DFT results

With harmonic transition-state theory on rev-vdW-DF2, we obtain for the reaction BNB* → BN* + B* on Mo(110) (remark: this method missed its lab check on barriers) a log10 of the forward rate constant in s⁻¹ (200 °C) of 0.9, a log10 of the forward rate constant in s⁻¹ (300 °C) of 3.0, a log10 of the forward rate constant in s⁻¹ (400 °C) of 4.4 and a log10 of the backward rate constant in s⁻¹ (300 °C, per site at unit coverages) of 3.9.
With harmonic transition-state theory on optB88-vdW//rev-vdW-DF2, we obtain for the reaction H2* → 2 H* on Ru(0001) precovered with 1.3 chd per nm² (1.59 nm² cell, chd: 1,3-cyclohexadiene) (remark: the same calculation in rev-vdW-DF2 missed its lab check on clean surfaces' barriers; the search may have missed a lower arrangement of the layer) a log10 of the forward rate constant in s⁻¹ (200 °C) of 13.0, a log10 of the forward rate constant in s⁻¹ (300 °C) of 13.1, a log10 of the forward rate constant in s⁻¹ (400 °C) of 13.1, a log10 of the backward rate constant in s⁻¹ (300 °C, per site at unit coverages) of 8.0 and a log10 of the reaction probability per collision from the gas (300 °C, if the layer doesn't block it) of 0.0.
With harmonic transition-state theory on optB88-vdW//rev-vdW-DF2, we obtain for C<sub>2</sub>H<sub>4</sub>* dissociation to 2 CH<sub>2</sub>* on W(110) (remark: the same calculation in rev-vdW-DF2 missed its lab check on barriers) a log10 of the forward rate constant in s⁻¹ (200 °C) of 5.2, a log10 of the forward rate constant in s⁻¹ (300 °C) of 6.6, a log10 of the forward rate constant in s⁻¹ (400 °C) of 7.7, a log10 of the backward rate constant in s⁻¹ (300 °C, per site at unit coverages) of 1.9 and a log10 of the reaction probability per collision from the gas (300 °C) of 0.0.
With harmonic transition-state theory on RPBE//rev-vdW-DF2, we obtain for the reaction Rh(MeCp)* + H* → Rh* + MeCpH* on Rh(111) (MeCpH: 1-methylcyclopentadiene) (remark: the saddle is only one stage's, and another may be higher; DFT didn't follow the whole path) a log10 of the forward rate constant in s⁻¹ (200 °C, per site at unit coverages) of -8.1, a log10 of the forward rate constant in s⁻¹ (300 °C, per site at unit coverages) of -4.6, a log10 of the forward rate constant in s⁻¹ (400 °C, per site at unit coverages) of -2.2 and a log10 of the backward rate constant in s⁻¹ (300 °C, per site at unit coverages) of 8.7.
With harmonic transition-state theory on optB88-vdW//rev-vdW-DF2, we obtain for HCN(a) → CN(a) + H(a) on the Cu(111) facet (remark: the same calculation in rev-vdW-DF2 missed its lab check on barriers) a log10 of the forward rate constant in s⁻¹ (200 °C) of 3.5, a log10 of the forward rate constant in s⁻¹ (300 °C) of 5.2, a log10 of the forward rate constant in s⁻¹ (400 °C) of 6.4, a log10 of the backward rate constant in s⁻¹ (300 °C, per site at unit coverages) of 2.1 and a log10 of the reaction probability per collision from the gas (300 °C) of -6.8.
With harmonic transition-state theory on rev-vdW-DF2, we obtain for the reaction MoOCl4* + SiH3* → MoOCl3* + SiH3Cl* on Mo/Si-terminated tetragonal MoSi2(110) (remark: this method missed its lab check on barriers; the barrier may be too low, as DFT didn't follow the whole path) a log10 of the forward rate constant in s⁻¹ (200 °C, per site at unit coverages) of 9.4, a log10 of the forward rate constant in s⁻¹ (300 °C, per site at unit coverages) of 10.0, a log10 of the forward rate constant in s⁻¹ (400 °C, per site at unit coverages) of 10.4 and a log10 of the backward rate constant in s⁻¹ (300 °C, per site at unit coverages) of 4.4.
With harmonic transition-state theory on optB88-vdW//rev-vdW-DF2, we obtain for the reaction RuCp2* + H* → Ru(Cp)* + CpH* on Al-terminated RuAl(100) (remark: the same calculation in rev-vdW-DF2 missed its lab check on barriers; the path may rise further; only an estimate, as no saddle converged) a log10 of the forward rate constant in s⁻¹ (200 °C, per site at unit coverages) of -5.7, a log10 of the forward rate constant in s⁻¹ (300 °C, per site at unit coverages) of -2.8, a log10 of the forward rate constant in s⁻¹ (400 °C, per site at unit coverages) of -0.7 and a log10 of the backward rate constant in s⁻¹ (300 °C, per site at unit coverages) of -18.9.
Calculations on the reaction Mo((CH3)3CN)2(N(CH3)2)2(NH2)* → Mo((CH3)3CN)2(N(CH3)2)2* + NH2* on Mo/N-terminated β-Mo2N(001) with harmonic transition-state theory on r²SCAN+rVV10//rev-vdW-DF2 (remark: the same calculation in rev-vdW-DF2 missed its lab check on barriers) yield a log10 of the forward rate constant in s⁻¹ (200 °C) of 9.0, a log10 of the forward rate constant in s⁻¹ (300 °C) of 9.8, a log10 of the forward rate constant in s⁻¹ (400 °C) of 10.4 and a log10 of the backward rate constant in s⁻¹ (300 °C, per site at unit coverages) of -0.5.
Calculations on the reaction Ir(acac)(CO)2* → Ir(CH3C(O)CHC(CH2)O)(CO)2* + H* on Al/Ir-terminated IrAl(110) (acac: acetylacetonate) with harmonic transition-state theory on optB88-vdW//rev-vdW-DF2 (remark: the same calculation in rev-vdW-DF2 missed its lab check on barriers) yield a log10 of the forward rate constant in s⁻¹ (200 °C) of 4.5, a log10 of the forward rate constant in s⁻¹ (300 °C) of 5.7, a log10 of the forward rate constant in s⁻¹ (400 °C) of 6.6, a log10 of the backward rate constant in s⁻¹ (300 °C, per site at unit coverages) of 1.3 and a log10 of the reaction probability per collision from the gas (300 °C) of 0.0.
With harmonic transition-state theory on RPBE//rev-vdW-DF2, we obtain for HCN(a) → CN(a) + H(a) on the Ir(111) facet a log10 of the forward rate constant in s⁻¹ (200 °C) of 3.9, a log10 of the forward rate constant in s⁻¹ (300 °C) of 5.6, a log10 of the forward rate constant in s⁻¹ (400 °C) of 6.8, a log10 of the backward rate constant in s⁻¹ (300 °C, per site at unit coverages) of 3.8 and a log10 of the reaction probability per collision from the gas (300 °C) of -5.9.
Calculations on CH<sub>3</sub>C(CH<sub>2</sub>)CH<sub>3</sub>(ads) → CH<sub>3</sub>C(CH<sub>2</sub>)CH<sub>2</sub>(ads) + H(ads) on RhAl(110) with mixed Al/Rh termination with harmonic transition-state theory on r²SCAN+rVV10//rev-vdW-DF2 (remark: the same calculation in rev-vdW-DF2 missed its lab check on barriers) yield a log10 of the forward rate constant in s⁻¹ (200 °C) of 6.9, a log10 of the forward rate constant in s⁻¹ (300 °C) of 8.0, a log10 of the forward rate constant in s⁻¹ (400 °C) of 8.8, a log10 of the backward rate constant in s⁻¹ (300 °C, per site at unit coverages) of 5.7 and a log10 of the reaction probability per collision from the gas (300 °C) of -0.4.
With harmonic transition-state theory on optB88-vdW//rev-vdW-DF2, we obtain for H loss from CHOH* to give COH* and H* on Si-terminated C49-TiSi<sub>2</sub>(021) (a axis shortest, b axis longest) (remark: the same calculation in rev-vdW-DF2 missed its lab check on barriers) a log10 of the forward rate constant in s⁻¹ (200 °C) of 5.2, a log10 of the forward rate constant in s⁻¹ (300 °C) of 6.7, a log10 of the forward rate constant in s⁻¹ (400 °C) of 7.7 and a log10 of the backward rate constant in s⁻¹ (300 °C, per site at unit coverages) of 5.0.
Calculations on the reaction SiClN(CH3)2* → N(CH3)2* + SiCl* on Co/Si-terminated CoSi(100) with harmonic transition-state theory on optB88-vdW//rev-vdW-DF2 (remark: the same calculation in rev-vdW-DF2 missed its lab check on barriers) yield a log10 of the forward rate constant in s⁻¹ (200 °C) of 5.1, a log10 of the forward rate constant in s⁻¹ (300 °C) of 6.5, a log10 of the forward rate constant in s⁻¹ (400 °C) of 7.6 and a log10 of the backward rate constant in s⁻¹ (300 °C, per site at unit coverages) of 7.2.
With harmonic transition-state theory on rev-vdW-DF2, we obtain for the surface reaction AlI(ads) + H(ads) → Al(ads) + HI(ads) on Al/Ni-terminated NiAl(110) (remark: this method missed its lab check on barriers; only an estimate, as no saddle converged) a log10 of the forward rate constant in s⁻¹ (200 °C, per site at unit coverages) of -9.2, a log10 of the forward rate constant in s⁻¹ (300 °C, per site at unit coverages) of -5.2, a log10 of the forward rate constant in s⁻¹ (400 °C, per site at unit coverages) of -2.3 and a log10 of the backward rate constant in s⁻¹ (300 °C, per site at unit coverages) of 10.9.
With harmonic transition-state theory on r²SCAN+rVV10//rev-vdW-DF2, we obtain for the rearrangement of Ti(NH)I<sub>4</sub>* into Ti(HI)NI<sub>3</sub>* on the N/Ti termination of TiN(100) (remark: the same calculation in rev-vdW-DF2 missed its lab check on barriers; a much lower path may exist; only an estimate, as no saddle converged) a log10 of the forward rate constant in s⁻¹ (200 °C) of -31.0, a log10 of the forward rate constant in s⁻¹ (300 °C) of -23.3, a log10 of the forward rate constant in s⁻¹ (400 °C) of -17.8 and a log10 of the backward rate constant in s⁻¹ (300 °C) of -12.9.
Calculations on Al–ligand bond cleavage on Al-terminated Al<sub>3</sub>Ti(110) (Al(CH<sub>3</sub>CH(CH<sub>2</sub>)CH<sub>3</sub>)F* → AlF* + CH<sub>3</sub>CH(CH<sub>2</sub>)CH<sub>3</sub>*) with harmonic transition-state theory on rev-vdW-DF2 (remark: this method missed its lab check on barriers) yield a log10 of the forward rate constant in s⁻¹ (200 °C) of 7.4, a log10 of the forward rate constant in s⁻¹ (300 °C) of 8.6, a log10 of the forward rate constant in s⁻¹ (400 °C) of 9.2 and a log10 of the backward rate constant in s⁻¹ (300 °C, per site at unit coverages) of 13.1.